Simulation summary

Zr₂TiC₂ in C2/m, #12 by r2SCAN meta-GGA → minimum over directions of the phonon-limited resistivity ρ at room temperature (r2SCAN, with SOC correction if any) 19.62 uOhm cm
Ca₃Al₂O₆ in I4/mmm, #139 by HSE06 hybrid DFT → calculated min. direct gap 4.41 eV, ρ 3.55 g/cc, energy above the convex hull of competing phases 54 meV/atom [experiment: Ca3Al2O6 (cubic, Pa-3): density = 3.04 g/cm³ (298 K)]
MnFeGa in Pnma, #62 by r2SCAN meta-GGA → maximum atomic magnetic moment μ_max 3.39 Bohr magnetons, net magnetization 1.69 T, abs((N_↑ − N_↓)/(N_↑ + N_↓)) at EF 26 %, energy of the lowest non-ferromagnetic order relative to the ferromagnetic state 95 meV per magnetic atom
MgRu4Si3 in P4/mmm by r2SCAN meta-GGA → ρ 8.38 g/cc, energy above the convex hull of competing phases -2 meV/atom, cohesive energy 5.69 eV per atom, density of states at the Fermi level 0.41 per eV per atom